Computed values

At the r2SCAN+U level, CrTiTaO$_6$ in P4$_2$nm shows a G of 114 GPa and a Young's modulus of 295 GPa.

According to r²SCAN, the (121) surface of Ti2Ga3 in P4/m has an E$_{surf}$ of 1.50 J/m2.

At the r²SCAN level, the dilute limit of Mg doping in Co$_6$GeB$_2$ in Immm shows a solution energy of Mg on the Ge site of 0.81 eV, an enthalpy of solution of Mg substituting for Ge at the solubility limit of 1.23 eV and a volume change per Mg atom substituting for Ge of 1.7 Å³.

At the r2SCAN+rVV10 level, PdTeSe in P3m1 shows a ΔH$_f$ of -0.34 eV atom⁻¹.

At the HSEsol level, KPrMo$_2$O$_8$ in C2/c (remark: 4f levels left out) shows a calculated smallest direct gap of 5.07 eV and a bandgap calculated with spin–orbit coupling (SOC) of 4.96 eV.

At the r²SCAN level, ScS$_2$ in C2/m shows an elongation of the equilibrium morphology of 1.3, a flatness of the equilibrium crystal habit of 1.2, a Wulff area ratio A$_{hkl}$/A$_{total}$ for the dominant form of 52 %, an average surface energy γ$_{avg}$ of the Wulff particle of 0.473 J/m2, a 5 nm particle formation energy of -1.677 eV atom⁻¹ and a sphericity (Wulff construction) of 0.83.

According to RPBE, the Pt$_5$CdP(001) surface in P4/mmm has a DFT (RPBE) adsorption energy for O* of 0.25 eV, a DFT (RPBE) adsorption energy for C* of 2.10 eV and a RPBE adsorption energy difference E$_{ads}$(C) − E$_{ads}$(O) of 1.844 eV.

At the an optimally tuned hybrid (PBE-based) level, CuPt-ordered Ga$_{0.5}$Al$_{0.5}$As shows an optimally tuned short-range exact-exchange fraction of 30.8 % and a quadratic spread of the Wannier function used to tune the functional of 2.99 Å².

At the r²SCAN level, Ni3TeO6-type Mn$_2$FeWO$_6$ shows a calculated band gap of 0.26 eV.

According to r²SCAN, the LaCuTeS(11-1) surface in P2$_1$/c has a valence band maximum below the vacuum level of 4.74 eV.

At the r²SCAN level, interstitial H in LaMgGa3 in I-4m2 shows a binding energy E$_b$ of one inserted H atom of -0.28 eV, a ΔV on adding one H atom of 3.4 Å³ and a change in total magnetic moment of the cell on adding one H atom of 0.00 μB.

According to HSE06, Ga$_8$P$_8$TeSe$_{31}$ in P1 has a calculated band gap of 2.03 eV.

At the r²SCAN level, Ruddlesden–Popper Sr$_3$Sn$_2$O$_7$ in Cmc2$_1$ shows a Debye average elastic wave velocity (v$_m$) of 3.69 km/s, a highest acoustic velocity v$_{max}$ over all propagation directions of 6.32 km/s, a lowest elastic wave velocity along any direction of 2.80 km/s, a longitudinal acoustic impedance of the polycrystalline aggregate of 36.6 MRayl and a minimum lattice thermal conductivity at 300 K (Cahill model) of 1.04 W/mK.

According to HSE06, CuAl$_3$P$_2$Se$_2$ in P-4m2 has a N$_v$*K* for holes (HSE06) of 1.3, a HSE06 hole effective mass along the lightest direction of 0.89 m_e, a m$_h$* in the heaviest direction (HSE06) of 1.81 m_e, a minimum vertical separation between the two highest valence bands near the VBM (HSE06) of 0.04 eV, an assured N$_v$*K* for holes (HSE06) of 1.3 and an assured hole density-of-states effective mass (HSE06) of 1.26 m_e.

According to r²SCAN, the Ti$_3$C$_2$Se$_2$(0001) surface in R-3m has a work function Φ of 5.55 eV.

At the r2SCAN+rVV10 level, RhRu11O48 in C2 shows a compression modulus of 17 GPa.

At the PBEsol level, FeCuAl in P4/nmm (compare: mixture) shows a DFT energy gap at the PBEsol level of 0.00 eV.

According to r2SCAN+rVV10, ZnIn2SiAs4 in I-42m has a volume of 24.5 Å³ per atom.

According to HSE06, as a correction to r2SCAN+rVV10, a (010) slab of wurtzite-kesterite copper zinc germanium sulfide (atoms: as cut) has an ionization energy I from DFT-HSE06 of 5.18 eV and an EA (HSE06) of 3.13 eV.

According to r²SCAN, Zr$_2$NiP$_2$ in P6$_3$/mmc has a magnetic moment of 0.00 μB/atom.

According to HSE06, CaLa7Y24O48 in R-3 has a ΔH$_f$ of -3.59 eV atom⁻¹.

According to r2SCAN+rVV10, Ca$_3$Cu$_2$O$_5$ in Immm has an elongation of the equilibrium morphology of 1, a flatness of the equilibrium crystal habit of 1.128, a Wulff area ratio A$_{hkl}$/A$_{total}$ for the dominant form of 33 %, an average surface energy γ$_{avg}$ of the Wulff particle of 1.29 J/m2, a 5 nm particle formation energy of -2.177 eV atom⁻¹ and a sphericity (Wulff construction) of 0.90.

According to the study of a defect in HSE06 (with r2SCAN's lattice and size correction), Lu on Sr's site in K4SrU3O12 in Im-3m has a depth of the defect donor level from the conduction band edge (HSE06 hybrid functional) of 1.32 eV and a deepest defect transition level measured from the nearer of the VBM and CBM (HSE06) of 1.32 eV.

At the r²SCAN level, the (11-21) surface of YPdSn in P-62m shows an E$_{surf}$ of 1.09 J/m2.